Q: What does a learned potential, on a structure that the potential relaxed and DFT didn't give for Be2PN3 (space group Cc)?
A: The mean atomic volume of the structure optimised with a machine-learned potential and not with DFT is 7.71 Å3/atom, the E_f (MLIP energy and geometry, not DFT-relaxed) is -1.149 eV per atom and the energy relative to competing phases from a machine-learning potential, on a geometry optimized with the potential but not with DFT is -171 meV per atom.